When Cu2MgO4 (space group I41/amd) is calculated with r2SCAN's bands fitted to HSE06's (with spin-orbit coupling), the band gap of the bands used, in HSE06 with spin-orbit coupling is 2.42 eV. When Ag₃SrSF (space group P4/nmm) is calculated with r2SCAN, the volume is 18.3 Å³ per atom. When IrAuS₂ (space group R-3m) is calculated with r2SCAN, the bulk modulus is 130 GPa. When KMo2O4 (space group P1) (temperature: 900, bands: hse06, carriers: electrons, doping: 19) is calculated with phonons at Γ and the response to a field (r2SCAN), the static permittivity, as AMSET was given it is 66.3 and the polar phonon's effective energy is 41 meV.